First-principles data

Pb2ZrNbO6 (space group P4/mmm) | PBEsol | V/N 13.7 Å^3/atom
monoclinic CdMg2O8Zn5 (space group Cm, no. 8), +1% equibiaxial strain in (001), other strain components zero | LDA | effective mass of electrons 0.20 m₀
Li2NbPO6 (space group R3) | PBEsol | mass density 4.094 g/cm^3 | average nearest-neighbor distance 1.805 angstrom | unit cell dimension a 4.910 angstrom | cell parameter along the c axis 13.62 angstrom | P-site bond length averaged over the 6 nearest neighbours 1.727 angstrom
tetragonal Cr2O4Zn (space group I4_1/amd, no. 141), biaxially strained by +2.25% in the (001) plane | LDA | effective mass of electrons 0.83 m₀
InGa3Se3S (space group P3m1), at 4 GPa | PBE+D3 | hole effective mass (harmonic mean over directions) 0.222 m₀
WS2 (space group P63/mmc), +1.6% biaxial strain in the (0001) plane, other dimensions held | PBE+D3(BJ) | lowest optical phonon frequency at Γ (imaginary shown as negative) 28.18 1/cm | average electronic part of the relative permittivity 11.70; vs expt.: unstrained WS2 (3R, R3m): electronic permittivity = 19 (in the basal plane, 298 K, derived from reflectance at 0.83 um)
orthorhombic PdPtSi2Ti2 (space group Pmn2_1, no. 31), uniaxial [001] strain of +2.4%, laterally clamped | PET-OMat-S (machine-learned potential) | E(ε) − E(0) 7.956 meV per atom | applied uniaxial stress (σ > 0 for tension) 6.876 GPa
CaCdCl4, 2D form, uniaxial strain of +3% in the sheet plane, transverse to the shortest primitive vector | PBE | lowest optical phonon frequency at Γ (imaginary shown as negative) 54.96 1/cm